DFT results

According to r2SCAN with a full core hole, a random O atom in amorphous InGaZnO4 of low density (4.75 g/cm³) (defect-free) (remark: such values missed their lab check; a learned potential made the glass) has an onset of the O K-edge absorption (where the cross-section reaches 0.25 Mb, with 1 eV broadening, calibrated to ZnO's measured peak, mean over 32 sites) of 531.84 eV, an onset of the O K-edge absorption (where the cross-section reaches 0.25 Mb, with 1 eV broadening, calibrated to ZnO's measured peak, lowest of 32 sites) of 531.14 eV, an onset of the O K-edge absorption (where the cross-section reaches 0.25 Mb, with 1 eV broadening, calibrated to ZnO's measured peak, highest of 32 sites) of 532.73 eV, a scatter (1σ) of the onset of the O K-edge absorption (over 32 sites) of 0.46 eV, an onset of the O K-edge absorption (where the cross-section reaches 0.25 Mb, with 1 eV broadening, calibrated to ZnO's measured peak, mean over the 4 sites where it's bonded to 2 Ga and 1 Zn) of 532.45 eV and an onset of the O K-edge absorption (where the cross-section reaches 0.25 Mb, with 1 eV broadening, calibrated to ZnO's measured peak, mean over the 5 sites where it's bonded to 2 In and 1 Ga) of 531.61 eV.